DFT results

compound  space group  system  method  remark  result
a-InGaZnO (In:Ga:Zn = 3:1:1)  -  O atom (bonded to 3 In and 1 Ga; 3.63 Å from the defect) at interstitial H (charge -1; as a hydroxyl; nearest metals Ga at 2.5 Å, In at 2.6 Å, In at 2.6 Å, Ga at 2.6 Å and In at 3.1 Å)  LAK on r2SCAN geometries  such values missed their lab check; a learned potential made the glass; metals trap two of the electrons, and in HSE06 such forms are almost never as stable as charge +1  ¹⁷O quadrupolar coupling constant C_Q 3.79 MHz
zincblende AsGa  F-43m  F atom occupying an As lattice site, net spin 0 μB at charge +2 and 1 μB at charge +1  HISS  one charge is never the lowest (negative U); this method missed its lab check  (+2/+1) charge transition level above the VBM 0.99 eV; (+2/+1) charge transition level below the CBM 0.73 eV
Cd-substituted SiGe (F-43m, Si-site dopant fraction 6.25%, dopant concentration 1.5×10²¹ cm⁻³)  -  ordered alloy, periodic array of neutral dopants, at the undoped r2SCAN lattice, no spin-orbit coupling  HSE06 on r2SCAN geometries  not checked against measurements  undoped-host L-valley offset E_L − E_c 0.426 eV
α-cristobalite SiO2(101) with 4.9 single silanols per nm²  -  surface O atom (bonded to H and Si, and to Al of the adsorbate; 0.1 Å above the adsorbate-free surface's top heavy atom) beside intact adsorbed Al(NEt2)3, coverage 0.61 per nm²  PBEsol ΔSCF on r2SCAN+rVV10 geometries  its lab check passed, but had no case like this; at best metastable, as a reacted form is lower  O 1s core ionization energy (relative to the vacuum level of the surface with no adsorbate, calibrated using one experimental peak) 539.42 eV; binding energy offset of the oxygen 1s photoemission peak from the substrate's own peak 1.47 eV
gaseous V(NtBu)F3  -  name: (tert-butylimido)trifluorovanadium  PBE0-D3(BJ)//ωB97X-D3(BJ)  not checked against measurements  E(neutral) − E(anion) with both at the neutral equilibrium geometry 1.13 eV; AEA 1.98 eV; vertical photodetachment energy of the anion 2.76 eV
H2 adsorbed on fluorinated rutile SnO2(110), with 4.7 terminal F and 4.7 bridging F per nm²  -  coverage 0.78 per nm², intact  r2SCAN+rVV10  -  shortest nonbonded distance from H of the adsorbed species to F of the substrate surface 2.71 Å; largest-magnitude change in H-H bond length on adsorption (signed) 0.003 Å
Ba-doped antipolar orthorhombic Pbca Hf0.5Zr0.5O2 with 3.12% Ba on the cation sites and 1.56% charge-compensating O vacancies on the O sites  -  clamped to the polar phase's (111) plane at -1% biaxial strain, in its own lowest orientation, one quasi-random Zr16Hf15BaO63 cell  DFT-PBEsol  not checked against measurements  shortest pseudocubic lattice parameter 5.004 Å; intermediate edge length of the pseudocubic cell 5.077 Å; largest of the three pseudocubic cell lengths 5.238 Å
reaction Rh(C2H4)2(Cp)* → Rh(C2H4)2* + (Cp)* on Rh(111) precovered with 10.2 O per nm²  -  1.57 nm² cell  harmonic transition-state theory on RPBE//rev-vdW-DF2  includes a transfer of charge that depends on the cell, and is probably overstated; the barrier may be too high, as the path starts above the reactants' lowest state; DFT didn't follow the whole path; may be too fast, as any rise to the separated fragments isn't counted; the reactant is unbound in this method, so this means little  base-10 logarithm of the forward reaction rate constant in s⁻¹ at 200 °C -3.5; base-10 logarithm of the forward reaction rate constant in s⁻¹ at 300 °C -0.7; base-10 logarithm of the forward reaction rate constant in s⁻¹ at 400 °C 1.3
gas-phase dissociation AsMe2(OSiMe3) → AsMe(OSiMe3) + CH3  -  -  r2SCAN-D4//ωB97X-D3(BJ)  not checked against measurements  dissociation energy at 0 K 2.49 eV
Pd diffusion in bulk hcp Ru  -  -  DFT-r2SCAN  this method missed its lab check  activation energy of diffusion, E_a, with any defect formation energy included 4.98 eV
bare Mo(211) following sulfur adsorption, 4.1 × 10¹⁴ cm⁻² S added  -  0.97 nm² cell  rev-vdW-DF2//r2SCAN+rVV10  r2SCAN+rVV10 missed its lab check on level shifts; r2SCAN+rVV10's magnetism here may be an artefact  work function 4.46 eV; change in work function from the unmodified surface 0.11 eV
GaN(10-10) terminated by one NH2 per top Ga and one H per top N, after NH2→F substitution of 4.1 per nm²  -  0.99 nm² cell  r2SCAN+rVV10  -  n_bb,broken per simulation cell 0